First-principles data

fluorine-passivated Si(100)-2×1 surface with a single F on every dimer atom, Cl atom (bonded to Al) of intact adsorbed AlMe2Cl, coverage 0.85 per nm² by PBEsol ΔSCF on r2SCAN+rVV10 geometries (remark: its lab check passed, but had no case like this; at best metastable, as a reacted form is lower) → core-level Cl 2p3/2 binding energy (from the vacuum level of the adsorbate-free surface, calibrated to one measured line) 204.35 eV